Formula; Symmetry; Method; Calculated smallest direct gap [eV]
LiCdIrH6; F-43m; HSE; 5.198
LiAgO2; Pmna; DFT-LDA; 0.783